Computed values

unsupported 6-cation-layer HfO2 (100) slab cleaved from the antipolar Pbca phase, Miller indices referred to a 10.0 × 5.2 × 5.0 Å cell, 3 H2O adsorbed per 26 Å² surface cell on each side | r2SCAN on r2SCAN+rVV10 geometries (remark: the same calculation in r2SCAN+rVV10 missed its lab check) | surface energy σ (mean of both faces, relative to the crystal and free H2O at 0 K): -0.5 J/m² | adsorption energy per H2O relative to the bare film (negative if favorable): -1.417 eV
wz-AlN:Li,P with 12.5% Li and 12.5% P as percentages of all cation sites, 0 GPa, Al36Li6P6N48 quasirandom supercell, single configuration, one polar domain | DFT (PBEsol) (remark: not checked against measurements) | piezoelectric stress constant e33: 1.71 C/m2 | piezoelectric stress constant e31: -0.66 C/m2 | piezoelectric stress constant e15: -0.39 C/m2 | e31,f piezoelectric coefficient of a substrate-clamped film: -1.37 C/m2
near-interfacial V_O in an amorphous HfO2/Al2O3 bilayer, both layers amorphous, 1.9 Å into the amorphous HfO2 from interface 1, total charge 0, reaction: the O vacancy + H2 → 2 H on its cations | r2SCAN+rVV10 (remark: one path at one site in one model; not checked against measurements) | energy of the reaction-path starting point relative to the neutral site and H2 at infinite separation: -0.01 eV | ΔE_TS vs. neutral site + H2(g): 0.10 eV | relative energy of the final state (zero: separated neutral site and H2 gas molecule): -1.29 eV
non-crystalline Si3N4 with 4.3 surface NH2 and 4.3 surface NH per square nanometer, tricarbonyl(trimethylenemethane)ruthenium adsorbed on a full inhibitor layer of butyltrihydroxysilane (bound by Si(nBu)(OH)3 + NH2* → SiC4H11O3* + NH3; 3.4 per nm²), less one molecule per cell,, cell footprint 1.16 nm², gas pressure set to 10 Pa | transition-state theory on ωB97M-V//r2SCAN+rVV10 (remark: not checked against measurements; one patch of a glass that a learned potential made; the reference layer relaxed to a lower form; the slab has a lower form; with estimated vibrations) | log10 of the equilibrium fractional coverage by the intact molecule at 250 °C, ignoring reactions: -6.8
rearranged model of amorphous InGaZnO4 with OH termination in which bromine replaces 5.2 OH groups per square nanometer, removal of one surface atom as ZnBr2(g), cell area 1.16 nm² | rev-vdW-DF2//r2SCAN+rVV10 (remark: not checked against measurements; a rebuilt layer, which a real surface needn't reach; an upper bound; one patch of a glass that a learned potential made) | ΔE_rem (minimum over sites found, any ligands supplied by the surface): 2.69 eV
CH4* on the Si-terminated RhSi(011) surface (MnP structure type, axes b < a < c) | optB88-vdW//rev-vdW-DF2 (remark: the same calculation in rev-vdW-DF2 missed its lab check on binding energies) | harmonic free energy of adsorption at 10 Pa and 200 °C: 0.61 eV | harmonic free energy of adsorption at 10 Pa and 300 °C: 0.77 eV | harmonic free energy of adsorption at 10 Pa and 400 °C: 0.92 eV
Cl on the Ni site at the Σ3 (112)[1-10] symmetric tilt grain boundary of CsCl-type NiAl, GB solute coverage = 2.49 atoms nm⁻² | PBEsol + Landauer transport (remark: the same calculation in r2SCAN missed its lab check on pure metals' clean boundaries; the solute changed the boundary's structure) | ΔRA relative to the clean boundary: 0.485 fΩ m² | Sharvin-corrected specific resistance: 0.765 fΩ m² | average reflection probability R: 44.6 % | Landauer conductance per unit cross-sectional area: 0.5823 ×10¹⁵ S/m²
the reaction CH3C(O)NC* → CH3CO* + CN* on Cu(111) | r2SCAN+rVV10//rev-vdW-DF2 (remark: the same calculation in rev-vdW-DF2 missed its lab check) | forward barrier E_a,fwd, referenced to the adsorbed reactant: 1.16 eV